When GaMgBa [Pnma] is calculated with r2SCAN meta-GGA, the atomic volume is 29.8 A^3/atom. We ran r2SCAN meta-GGA on CuLi₃Cl₄ [Pm3̄m] and found that its net magnetic moment μ is 0.00 μ_B/atom. We ran r2SCAN meta-GGA on PtLaSi [I4₁md] and found that its atomic volume is 22.3 A^3/atom. We ran r2SCAN meta-GGA on cesium hexafluorohafnate [P3̄m1] and found that its electronic contribution to the dielectric constant from r2SCAN is 2.23. When AgSeF₅ [Fmm2] is calculated with rev-vdW-DF2, the net magnetic moment μ is 0.00 μ_B/atom. We ran GGA-PBEsol on OsAgO₃ [Fd3̄m] (wavelength: 555, thickness: 200) and found that its smallest principal value of ħω_p is 2.87 eV, its middle principal plasma frequency normalised by the highest is 1, its width of the transparency window above the lowest plasmon is 0.00 eV, its R(555 nm) is 41 %, its LSPR quality factor −ε′/ε″ (λ = 555 nm) is 0.11 and its L* is 65. We ran r2SCAN meta-GGA on tin(II) monofluorophosphate [P1] and found that its maximum thickness-mode coupling k_t² for longitudinal bulk acoustic waves is 29.6 %, its e33,max is 0.73 C/m², its maximum effective transverse piezoelectric coefficient e31,f is 0.30 C/m² and its hydrostatic piezoelectric charge coefficient is 33.0 pC/N. We ran HSE06 hybrid DFT on WTlKO₄ [P2₁2₁2₁] and found that its calculated Eg (direct) is 5.26 eV and its calculated electronic band gap Eg with SOC included is 4.79 eV. In experiments on TeO2 (amorphous), the optical gap is 3.79 eV (bulk glass). We ran HSE06 hybrid DFT on TeO2 [P21/c] and found that its calculated energy band gap is 3.25 eV. We ran r2SCAN meta-GGA on RhYLiSb [F4̄3m] and found that its calculated energy band gap is 0.87 eV. When In₆CdRb [P4/mmm] is calculated with r2SCAN+rVV10, the photon-energy span of the hyperbolic band is 0.00 eV, the C*ab is 2, the L* is 84, the CIELAB a* is 1, the CIELAB yellow-blue coordinate b* is 2 and the smallest principal value of ħω_p is 2.50 eV. When Cd₃PdCa₄ [P4/mmm] is calculated with r2SCAN meta-GGA, the calculated density is 4.81 g/cm³, the formation energy ΔEcp relative to the most competing phases is 28 meV atom⁻¹, the cohesive energy of the solid is 2.39 eV atom⁻¹ and the D(EF) is 0.57 per eV per atom. We ran r2SCAN meta-GGA on yttrium trialuminide [I4/mmm] and found that its net magnetic moment μ is 0.00 μ_B/atom. We ran r2SCAN+rVV10 on TlGe₂I₅ [I4/mcm] and found that its atomic volume is 35.7 A^3/atom. When Zn₂Cs₂AsP [P6̄m2] is calculated with an independent-particle absorption spectrum (r2SCAN+rVV10, shifted to HSE06's gap), the birefringence at 589 nm is 1.030, the refractive index at a wavelength of 589 nm is 3.26 and the calculated absorption onset relative to the band gap is 0.39 eV. We ran r2SCAN meta-GGA on Sn₂Na₂O₃ [I2₁3] and found that its calculated density is 4.76 g/cm³, its formation energy ΔEcp relative to the most competing phases is 131 meV atom⁻¹ and its cohesive energy of the solid is 3.97 eV atom⁻¹. When PbHgNb₆ [Pm3̄] is calculated with r2SCAN meta-GGA, the calculated density is 10.68 g/cm³, the cohesive energy of the solid is 5.16 eV atom⁻¹ and the D(EF) is 1.339 per eV per atom. We ran HSE06 hybrid DFT on Ca₆Ge₂Se₃S₅ [Cm] and found that its calculated Eg (direct) is 1.54 eV, its calculated density is 3.36 g/cm³ and its formation energy ΔEcp relative to the most competing phases is 33 meV atom⁻¹. We ran r2SCAN meta-GGA on cubic double perovskite OsMgBa₂O₆ and found that its formation energy per atom is -2.46 eV atom⁻¹. When LaIrP [P63/mmc] is calculated with r2SCAN meta-GGA, the net magnetic moment μ is 0.00 μ_B/atom. When IrTiSc [Pnma] is calculated with GGA-PBE, the current spin polarization P (majority minus minority) is 0.0 %. When CrVB₄ [R3m] is calculated with GGA-PBEsol, the net magnetic moment μ is 0.00 μ_B/atom. We ran r2SCAN meta-GGA on IrMgH₂ [P4/mmm] and found that its calculated density is 9.71 g/cm³, its cohesive energy of the solid is 3.66 eV atom⁻¹ and its D(EF) is 0.14 per eV per atom. We ran r2SCAN meta-GGA on FeSi₄P₄ [P1] and found that its net magnetic moment μ is 0.00 μ_B/atom.